First-principles data

We ran r2SCAN meta-GGA on Sc4Ru3In (P4/mmm, No. 123) and found that its formation energy from the elements is -0.63 eV per atom.